We ran GAM on the (010) face of TbHO<sub>2</sub> (space group P2<sub>1</sub>/m) (3.6 Å thick) and found that its valence band maximum below the vacuum level is 3.0 eV. When the (11-20) face of AlInAsSb (space group P3m1) (4.3 Å thick) is calculated with r2SCAN, the valence band maximum below the vacuum level is 5.5 eV.